| Formula | System | Functional | Remark | IR intensity per cell with the field normal to the surface [km/mol] |
|---|---|---|---|---|
| Si(111) covered with hydrogen except at the reacting site | band of the Si-H stretch of SiH bonded to three Si (2 modes per cell) beside the reacting site before the step B2H6(g) → BH3* + BH3(g) (at two neighbouring top atoms (bare Si and bare Si)), 1.2 nm² cell | DFT (PBEsol) | not checked against measurements | 20 |
| α-cristobalite SiO2(101) surface with 4.9 single silanol groups per nm² | band of the bend of CH bonded to two C and Hf (mixed with the C-C stretch of CH bonded to two C and Hf; the 2nd highest in wavenumber of 4 such; 6 modes per cell) at the reacting site after the step O-H* + Hf(MeCp)2Me(OMe) → O-Hf(MeCp)2Me* + MeOH, 1.6 nm² cell | DFT (PBEsol) | not checked against measurements; the product may have lower forms | 25 |